Computed values

r2SCAN meta-GGA gives the orthorhombic Ni2O5P(100) surface [Pnma] a surface energy per unit area of 1.15 J m-2.
r2SCAN meta-GGA gives the orthorhombic Lu3Si4(001) surface [Immm] a surface energy per unit area of 1.32 J m-2.
r2SCAN meta-GGA predicts that the tetragonal Cd2TeSe(001) surface [P-4m2] has a surface energy per unit area of 0.39 J m-2.
r2SCAN meta-GGA gives the orthorhombic Ta2Ge(210) surface [Pnma] a surface energy per unit area of 2.08 J m-2.
r2SCAN meta-GGA gives the (100) surface of Sr2Pd2Sb [C2/c] a surface energy per unit area of 0.68 J m-2.
r2SCAN meta-GGA gives the (120) surface of Ta5As4 [I4/m] a surface energy per unit area of 1.35 J m-2.
r2SCAN+rVV10 predicts that the (11-20) surface of ScInSe3 [R3m] has a surface energy per unit area of 0.72 J m-2.
r2SCAN meta-GGA predicts that the (111) surface of Cu9Ag [Pmmm] has a surface energy per unit area of 1.49 J m-2.
r2SCAN meta-GGA gives the tetragonal PtScSr(001) surface [P4/nmm] a surface energy per unit area of 0.32 J m-2.
r2SCAN meta-GGA gives the tetragonal In8Cu7PbTe16(100) surface [I-4] a surface energy per unit area of 0.26 J m-2.
r2SCAN+rVV10 predicts that the monoclinic TeS4O14(11-2) surface [P2_1/c] has a surface energy per unit area of 0.23 J m-2.
r2SCAN meta-GGA gives the (100) surface of MgP4 [P21/c] (remark: may be polar) a surface energy per unit area of 1.36 J m-2.
r2SCAN meta-GGA gives the monoclinic Zr5Se2S4(10-1) surface [C2/m] a surface energy per unit area of 0.45 J m-2.
r2SCAN meta-GGA gives the rhombohedral NbUC2(10-14) surface [R-3m] a surface energy per unit area of 1.64 J m-2.
r2SCAN meta-GGA gives the monoclinic Ga4La2Ba6O15(021) surface [Cc] a surface energy per unit area of 0.90 J m-2.
r2SCAN+rVV10 gives the orthorhombic Sc2Te(001) surface [Pnma] a surface energy per unit area of 1.15 J m-2.
r2SCAN meta-GGA predicts that the tetragonal Cu2RhHf(001) surface [I4/mmm] has a surface energy per unit area of 2.12 J m-2.
r2SCAN+rVV10 gives the orthorhombic RhGdTe(210) surface [Pnma] a surface energy per unit area of 0.94 J m-2.
r2SCAN+U+rVV10 gives the tetragonal Mo2TaO6(110) surface [P4_2nm] a surface energy per unit area of 1.30 J m-2.
r2SCAN meta-GGA gives the orthorhombic Pb2Pd3As(021) surface [Cmc2_1] a surface energy per unit area of 0.76 J m-2.
r2SCAN meta-GGA predicts that the rhombohedral Zn16AgY2(0001) surface [R3m] has a surface energy per unit area of 1.15 J m-2.
r2SCAN+rVV10 predicts that the orthorhombic GeAsSe(001) surface [Pnna] has a surface energy per unit area of 0.15 J m-2.
r2SCAN meta-GGA gives the tetragonal CrMg15S16(103) surface [I4/mmm] a surface energy per unit area of 0.66 J m-2.
r2SCAN meta-GGA predicts that the (121) surface of Hf3Ge [P42/n] has a surface energy per unit area of 2.11 J m-2.